AM05 predicts that Ba substituting for Sr in Sr2CaPd4In3 in C222 (1 in 6) has a density of states N(E) averaged over approximately EF ± 0.4 eV of 0.550 states/eV per atom.
GGA-PBEsol predicts that Hf7Ta in Im-3m has a density of states N(E) averaged over approximately EF ± 0.4 eV of 1.717 states/eV per atom and a highest Gamma-point phonon wavenumber of the calculated cell of 139.3 cm⁻¹.
GGA-PBEsol gives Zn substituting for Al (site 1 of 5) in WMoAl10 in P312 (1 in 30) a density of states N(E) averaged over approximately EF ± 0.4 eV of 0.208 states/eV per atom.
HSE gives Ga6Al2N7P in P3m1 a density of states N(E) averaged over approximately EF ± 0.4 eV of 0.032 states/eV per atom.
HSE gives a fluorine-on-oxygen substitution (F(O)) (3-fold site) in Au1 Ca1 O6 Pt2 in C2/m, monoclinic (1/18 substitution) a density of states N(E) averaged over approximately EF ± 0.4 eV of 0.193 states/eV per atom.
HSE gives Ga substituting for Pt (site 1 of 3) in PtPdSi in Pm (1 in 12) a density of states N(E) averaged over approximately EF ± 0.4 eV of 0.118 states/eV per atom.
r2SCAN+rVV10 gives Sc3 Y1 Zn8 in P3m1, trigonal a density of states N(E) averaged over approximately EF ± 0.4 eV of 0.715 states/eV per atom.
SCAN gives an iridium-on-nickel substitution (Ir(Ni)) in Ni1 Ti2 in Fd-3m, cubic (1/8 substitution) a density of states N(E) averaged over approximately EF ± 0.4 eV of 1.190 states/eV per atom.
EV93 gives a bismuth-on-germanium substitution (Bi(Ge)) (site 1 of 5) in C1 Ge5 Si3 Sn3 in Cm, monoclinic (1/15 substitution) a density of states N(E) averaged over approximately EF ± 0.4 eV of 0.141 states/eV per atom.
GGA-PBEsol predicts that Cu2 Y1 Zn1 in Pnma, orthorhombic has a density of states N(E) averaged over approximately EF ± 0.4 eV of 0.531 states/eV per atom.
r²SCAN predicts that HfZr2NbZn8 in Cm has a density of states N(E) averaged over approximately EF ± 0.4 eV of 0.860 states/eV per atom.
GGA-PBEsol gives a bromine-on-boron substitution (Br(B)) in B6 Y1 in Pm-3m, cubic (1/24 substitution) a density of states N(E) averaged over approximately EF ± 0.4 eV of 0.123 states/eV per atom.
r²SCAN gives a tungsten-on-vanadium substitution (W(V)) in Ag1 Ga1 V1 in P4/nmm, tetragonal (1/8 substitution) a density of states N(E) averaged over approximately EF ± 0.4 eV of 0.448 states/eV per atom.
r²SCAN gives La2 Mg1 Nb1 O6 in R-3, rhombohedral a density of states N(E) averaged over approximately EF ± 0.4 eV of 0.371 states/eV per atom.
HSE predicts that a neutral molybdenum interstitial (Mo(i)) in Mo2 Se8 V1 W1 in Pmm2, orthorhombic (simulation box of 24 atoms) (remark: doubtful: the cells may differ in a second way, such as a distortion that only some of them made, so their differences needn't come from the stated change) has a density of states N(E) averaged over approximately EF ± 0.4 eV of 0.087 states/eV per atom.
LDA predicts that a molybdenum-on-aluminum substitution (Mo(Al)) in Al2 Ni1 O4 in I41/amd, tetragonal (1/8 substitution) (remark: doubtful) has a density of states N(E) averaged over approximately EF ± 0.4 eV of 0.487 states/eV per atom, a DOS spin polarization near EF of -98.24 %, a M_tot per cell of 5 μB and a maximum local spin moment of 1.453 μB.